Compound  Symmetry  Case  Theory  Result
RbCdBiBr$_6$  P312, no. 149  constrained to the CsCdBiBr$_6$ lattice  DFT-r2SCAN  modulus of rigidity (Hill average) 3.93 GPa; E$_{VRH}$ 10.22 GPa; second-order elastic constant C$_{11}$ 20.15 GPa; second-order elastic constant C$_{12}$ 9.05 GPa; second-order elastic constant C$_{13}$ 5.01 GPa
InGeBi  Cm, no. 8  constrained to the InGeSb lattice  PET-OMat-S (machine-learned potential)  modulus of rigidity (Hill average) 13.60 GPa; E$_{VRH}$ 37.61 GPa; Hill-averaged Poisson ratio 0.383; polycrystalline P-wave velocity 2.905 km s⁻¹; transverse elastic wave velocity in the polycrystal 1.264 km s⁻¹; Debye characteristic temperature from elastic data 143.9 K